Computed values

rev-vdW-DF2 run on bond scission of adsorbed Al(CH3O)(CH3) that gives Al(CH3)* and CH3O* on the Al-terminated (110) surface of Al3Ta finished: aluminum-oxygen distance in the activated complex (bond being broken) = 2.58 Å, imaginary frequency of the transition state (magnitude, rigid slab) = 94 cm^-1, q_Bader(ads) at the TS = -0.71 e, zero-point energy contribution to the forward activation barrier = -0.02 eV
rev-vdW-DF2 run on the reaction Al(hfac)Cl2* → AlCl2* + hfac* on Al-terminated θ-CuAl2(001), hfac: hexafluoroacetylacetonate (remark: DFT didn't follow the whole path) finished: aluminum-oxygen distance in the activated complex (bond being broken) = 3.38 Å, imaginary frequency of the transition state (magnitude, rigid slab) = 36 cm^-1, q_Bader(ads) at the TS = -3.19 e, zero-point energy contribution to the forward activation barrier = -0.04 eV
rev-vdW-DF2 run on the reaction Al(acac)(CH3)2* → Al(CH3)2* + acac* on Mo(110), acac: acetylacetonate finished: aluminum-oxygen distance in the activated complex (bond being broken) = 3.18 Å, imaginary frequency of the transition state (magnitude, rigid slab) = 42 cm^-1, q_Bader(ads) at the TS = -1.30 e, zero-point energy contribution to the forward activation barrier = -0.01 eV
rev-vdW-DF2 run on the reaction Al(acac)(CH3)* → Al(CH3)* + acac* on Al-terminated RuAl(100), acac: acetylacetonate finished: aluminum-oxygen distance in the activated complex (bond being broken) = 3.28 Å, imaginary frequency of the transition state (magnitude, rigid slab) = 38 cm^-1, q_Bader(ads) at the TS = -1.44 e, zero-point energy contribution to the forward activation barrier = -0.06 eV